Computed values

[optB88-vdW] ZrMoN2 (Pnnm, No. 58) (remark: doubtful: it includes the strain energy of another functional's geometry): relative energy vs. the P-3m1 ordering with 25% heteroatomic pairs = -63.45 meV atom⁻¹
[WC] ordered Ta0.5Nb0.5N (P-6m2, No. 187), P-6m2 order with 25% unlike pairs (remark: doubtful: it includes the strain energy of another functional's geometry): relative energy vs. the P-3m1 ordering with 25% heteroatomic pairs = 0.289 meV atom⁻¹
[MACE-MPA-0+D3(BJ) (machine-learned potential)] ordered HfS0.5Se1.5 (P3m1, No. 156): relative energy vs. the P-3m1 ordering with 25% heteroatomic pairs = -0.134 meV atom⁻¹
[PET-OMAD-S (machine-learned potential)] NbMoN2 (Pmma, No. 51): relative energy vs. the P-3m1 ordering with 25% heteroatomic pairs = -13.88 meV atom⁻¹